First-principles data

According to r²SCAN+rVV10, a polar Pca2_1 ZrO2(001) slab between the Ti faces of two TiN(111) electrodes shorted together (8 cation planes thick, rock-salt TiN strained to fit the film, abrupt single-domain model, polarization counted from cubic fluorite, with 1 O added for each outermost cation at its top interface) (remark: not checked against measurements) has an up-minus-down polarization difference in n-type SBH, averaged over both electrodes of 0.13 eV, an energy of the up-polarized state relative to the down-polarized state of -0.31 J m-2 and a first-order offset voltage applied to the top electrode to make P_up and P_down equally stable of 0.31 V.
According to RPBE on r²SCAN+rVV10 geometries, a polar Pca2_1 Hf0.5Zr0.5O2(001) slab between the O faces of two RuO2(100) electrodes shorted together (8 cation planes thick, ordered alloy, rutile RuO2 strained to fit the film, abrupt single-domain model, polarization counted from cubic fluorite, with 1/2 H added for each outermost cation at its top interface) (remark: not checked against measurements; an electrode reconstructed; sensitive to spin) has an up-minus-down polarization difference in n-type SBH, averaged over both electrodes of 0.35 eV.
At the PBEsol on r²SCAN+rVV10 geometries level, a polar Pca2_1 Hf0.5Zr0.5O2(001) slab between the Ta faces of two TaN(111) electrodes shorted together (8 cation planes thick, ordered alloy, rock-salt TaN strained to fit the film, abrupt single-domain model, polarization counted from cubic fluorite, with 1/2 O removed and 1/2 F added for each outermost cation at its top interface) (remark: not checked against measurements; an electrode reconstructed) shows an up-minus-down polarization difference in n-type SBH, averaged over both electrodes of -0.24 eV and an energy of the up-polarized state relative to the down-polarized state of -0.28 J m-2.
At the LDA on r²SCAN+rVV10 geometries level, a polar Pca2_1 Hf0.5Zr0.5O2(001) slab between the Ti faces of two TiN(111) electrodes shorted together (8 cation planes thick, ordered alloy, rock-salt TiN strained to fit the film, abrupt single-domain model, polarization counted from cubic fluorite, with Mo in place of the metal of the electrode's first plane at its top interface) (remark: not checked against measurements) shows an up-minus-down polarization difference in n-type SBH, averaged over both electrodes of 0.51 eV and an energy of the up-polarized state relative to the down-polarized state of -0.97 J m-2.
At the LDA on r²SCAN+rVV10 geometries level, an MFM capacitor of wurtzite-structure Al0.67Sc0.33N (0001) on Pt(111) and under W(110), with the electrodes shorted (8 cation planes thick, ordered alloy with zigzag chains of the rarer cation, fcc Pt and bcc W strained to fit the film, abrupt single-domain model) (remark: not checked against measurements; an electrode reconstructed) shows an up-minus-down polarization difference in n-type SBH, averaged over both electrodes of -0.01 eV and an energy of the up-polarized state relative to the down-polarized state of 1.85 J m-2.
According to PBEsol on r²SCAN+rVV10 geometries, a shorted FeCAP made of (001)-oriented Pca21 ZrO2 and Mo(110) electrodes (8 cation planes thick, bcc Mo strained to fit the film, abrupt single-domain model, polarization counted from cubic fluorite, with 1/2 F added for each outermost cation at its top interface) (remark: not checked against measurements) has an up-minus-down polarization difference in n-type SBH, averaged over both electrodes of 0.04 eV and an energy of the up-polarized state relative to the down-polarized state of -0.13 J m-2.
At the TASK on r²SCAN+rVV10 geometries level, a polar Pca2_1 HfO2(001) slab between the Ti faces of two TiN(111) electrodes shorted together (8 cation planes thick, rock-salt TiN strained to fit the film, abrupt single-domain model, polarization counted from cubic fluorite, with 1/2 O removed for each outermost cation at its top interface) (remark: not checked against measurements; electrons in the film probably pin an interface's barrier) shows an up-minus-down polarization difference in n-type SBH, averaged over both electrodes of -0.77 eV.
At the RPBE on r²SCAN+rVV10 geometries level, a shorted FeCAP made of (001)-oriented Pca21 ZrO2 and W(110) electrodes (8 cation planes thick, bcc W strained to fit the film, abrupt single-domain model, polarization counted from cubic fluorite, with 1/2 O removed and 1/2 N added for each outermost cation at its top interface) (remark: not checked against measurements) shows an up-minus-down polarization difference in n-type SBH, averaged over both electrodes of -0.22 eV and an energy of the up-polarized state relative to the down-polarized state of 0.07 J m-2.
At the TASK on r²SCAN+rVV10 geometries level, a shorted capacitor of polar (Pca21) Hf0.5Zr0.5O2 (001) on Ti-ended TiN(111) and under Al(111) (8 cation planes thick, ordered alloy, rock-salt TiN and fcc Al strained to fit the film, abrupt single-domain model, polarization counted from cubic fluorite) (remark: not checked against measurements; the top electrode is strained by up to 6.9%; an electrode reconstructed) shows an up-minus-down polarization difference in n-type SBH, averaged over both electrodes of 0.68 eV.
According to RPBE on r²SCAN+rVV10 geometries, a shorted FeCAP made of (001)-oriented Pca21 Hf0.5Zr0.5O2 and W(110) electrodes (single-domain ordered alloy 8 cation planes thick, atomically sharp interfaces, body-centered cubic tungsten strained to the film, polarization measured from cubic fluorite, top contact with 1/2 additional fluorine atoms per outermost cation) (remark: not checked against measurements) has an up-minus-down polarization difference in n-type SBH, averaged over both electrodes of 0.17 eV.
At the RPBE on r²SCAN+rVV10 geometries level, a shorted capacitor of wurtzite Al0.67Sc0.33N (0001) on Pt(111) and under Zr-ended ZrN(111) (8 cation planes thick, ordered alloy with zigzag chains of the rarer cation, fcc Pt and rock-salt ZrN strained to fit the film, abrupt single-domain model) (remark: not checked against measurements) shows an up-minus-down polarization difference in n-type SBH, averaged over both electrodes of -0.56 eV and an energy of the up-polarized state relative to the down-polarized state of 2.45 J m-2.
At the TASK on r²SCAN+rVV10 geometries level, a shorted capacitor of wurtzite Al0.67Sc0.33N (0001) between Mo(110) electrodes (8 cation planes thick, ordered alloy with zigzag chains of the rarer cation, bcc Mo strained to fit the film, abrupt single-domain model, with Hf in place of all the outermost cations at its top interface) (remark: not checked against measurements) shows an up-minus-down polarization difference in n-type SBH, averaged over both electrodes of -0.21 eV.